Computed values

PET-OMAD-S (machine-learned potential) predicts that Nb2CSi [P6_3/mmc] (remark: without LO-TO splitting) has a highest optical phonon frequency at Γ of 612 cm^-1. DFT-HSE06 gives tin at the bismuth position (next to 6 Te) in GeBi4STe6 [P-3m1] (substitution level 1/12) (remark: doubtful: it includes the strain energy of another functional's geometry) an energy of substitution of 0.4 eV. DFT-HSE06 predicts that Mg2SnZnO4 [Pm] has a theoretical largest energy gap near the Fermi level of 2.147 eV and a theoretical energy gap between occupied and unoccupied states of 2.147 eV. TM gives selenium at the chlorine position in CsAgBr2Cl [I4/mmm] (substitution level 1/6) (remark: doubtful: the moment doesn't fit the electron count, so bands are partly filled on this k-mesh) a total spin magnetic moment of the cell of 0.858 μB and a largest on-site spin moment of 0.291 μB. SevenNet-l3i5 (machine-learned potential) gives a neutral indium antisite on the cobalt site in CoCuIn2 [P6/mmm] (relative to the pure elements, supercell of 36 atoms) a defect formation energy of 0.5 eV. DFT-PBEsol predicts that MgZn2HgSSe3 [Pm] has an atomic volume of 24 Å^3/atom. DFT-PBEsol predicts that TaW2Sn [Ama2] has an atomic volume of 17 Å^3/atom. DFT-r2SCAN gives tin at the vanadium position in TaVGe [P-62m] (substitution level 1/9) a lattice parameter a of 6.814 angstrom, a lattice parameter c of 3.501 angstrom, a mean dopant-site bond length (CN = 12) of 2.879 angstrom and a per-atom volume change ΔV/V0 of 1.714 %. DFT-HSE06 predicts that the (10-11) surface plane of Pt2Sn5 [R-3m] (7.8 Å thick layer) has a workfunction of 4.3 eV. SevenNet-0 (machine-learned potential) predicts that the (100) surface plane of Hf2TiCrN4 [I-4m2] (10.9 Å thick layer) has a γ_surf of 1.2 J/m². DFT-HSE06 predicts that Ti4Mo [I4/m] (remark: doubtful: it includes the strain energy of another functional's geometry) has a formation enthalpy of 0.0 eV atom⁻¹. DFT-r2SCAN gives aluminum at the germanium position (site 3 of 7) in Sn3Ge7Si2 [Cm] (substitution level 1/21) an energy of substitution of 0.2 eV. rVV10 gives Ta8PdPt [P-1] a near-Fermi-level density of states (DOS, window half-width ≈ 0.4 eV) of 0.824 states/eV per atom. DFT-PBEsol gives calcium at the strontium position (20-fold site) in SrCu3 [C2/m] (substitution level 1/9) a near-Fermi-level density of states (DOS, window half-width ≈ 0.4 eV) of 0.445 states/eV per atom. DFT-r2SCAN predicts that Mg substituting for Ag in Na2AgSbCl6 [R3] (1 in 4) has a total spin magnetic moment of the cell of 1 μB and a largest on-site spin moment of 0.149 μB. MS0 predicts that a neutral tin antisite on the titanium site in WTi2SnS8 [C2/m] (relative to the pure elements, supercell of 36 atoms) (remark: doubtful: it includes the strain energy of another functional's geometry) has a defect formation energy of 3.3 eV.